{"formula": "Ag2HgSnSe3S", "sg": "Cm", "xc": "r2SCAN+rVV10", "remark": "has imaginary modes", "min. phonon freq. (imag. as negative) [1/cm]": -11}
{"formula": "Ag2MgSnTe4", "sg": "I-4", "xc": "HSE06 with spin–orbit coupling", "intrinsic Saa(600 K) [μV/K]": -376, "intrinsic Saa(900 K) [μV/K]": -209, "intrinsic Seebeck coefficient along the c axis at 600 K [μV/K]": -274, "intrinsic Seebeck coefficient along the c axis at 900 K [μV/K]": -68}